compound; theory; remark; lg(k_fwd/s⁻¹) at 200 °C; lg(k_fwd/s⁻¹) at 300 °C; lg(k_fwd/s⁻¹) at 400 °C; lg(k_rev/s⁻¹) at 300 °C, site-normalised, unit coverages
cyclo[C(CH(CH3)2)CHCHC(CH3)(O)CHCH]_ad → cyclo[C(C(CH3)2)CHCHC(CH3)(O)CHCH]_ad + H_ad on the (10-11) surface of Ru; harmonic transition-state theory on rev-vdW-DF2; this method missed its lab check on barriers; 11.5; 11.7; 11.8; 7.1